LDA run on ZrNbC [No. 156] finished: density of states within about 0.2 eV of the Fermi level = 0.909 states/eV per atom, mean Fermi velocity = 2.963 10⁵ m/s